Calculated properties

Calculations on Sc3SiC (Cmcm) with r2SCAN meta-GGA yield a g(EF) of 0.44 per eV per atom.
With r2SCAN meta-GGA, we obtain for ZnTaZr2 (Pmmm) a g(EF) of 0.85 per eV per atom.
With r2SCAN meta-GGA, we obtain for rocksalt VN a g(EF) of 0.80 per eV per atom.
Calculations on Au8Mg2Sb (C2/m) with r2SCAN meta-GGA yield a g(EF) of 0.30 per eV per atom.